When a surface Ta atom (bonded to 10 Ta, and to N of the adsorbate; 0.1 Å above the adsorbate-free surface's top heavy atom) beside intact adsorbed pyridine on bare (110)-oriented tantalum surface (adsorbate coverage of 0.81 per nm²) is calculated with RPBE ΔSCF on r²SCAN+rVV10 geometries (remark: its lab check passed, but had no case like this), the BE(Ta 4f7/2) relative to the Fermi edge with single-line experimental calibration is 22.27 eV and the ΔBE(Ta 4f7/2) vs. the substrate peak is 0.70 eV.

We ran RPBE ΔSCF on r²SCAN+rVV10 geometries on a surface Ta atom (bonded to 5 N, and to Cl of the adsorbate; 0.6 Å below the adsorbate-free surface's top heavy atom; one of 2 alike) beside intact adsorbed BCl3 on TaN(100) (cubic, clean, distorted) (adsorbate coverage of 0.65 per nm²) (remark: its lab check passed, but had no case like this; the thin slab distorts; the surface is metastable, as it has a lower form; the slab is probably too thin, so it may be 0.4 eV off; its calibration, in a metal, may not carry over; a bond of the surface opens) and found that its BE(Ta 4f7/2) relative to the Fermi edge with single-line experimental calibration is 23.74 eV.